magnesium tantalum oxide MgTa₂O₆ (#60), Li_Mg
functional: r²SCAN with HSE06 band edges
remark: further charges may be stable
acceptor ionization energy (0/-1): 0.89 eV
acceptor level (0/-1) below Ec: 4.87 eV

titanium palladium aluminum antimonide Ti₂Pd₂AlSb (#122), V_Pd
functional: r²SCAN with HSE06 band edges
remark: further charges may be stable
unpaired electron number in the q = +1 state: 1
unpaired electron number in the q = 0 state: 0.00

C2 Ca1 Mn1 O6 (#148)
functional: r²SCAN+U
magnetic moment per atom: 0.00 μB per atom

barium tin sulfide BaSn₂S₅ (#56), V_S (q = 0), Wyckoff position 8e at (0.07, 0.14, 0.44), S-rich limit
functional: r²SCAN+rVV10
ΔEf: 1.50 eV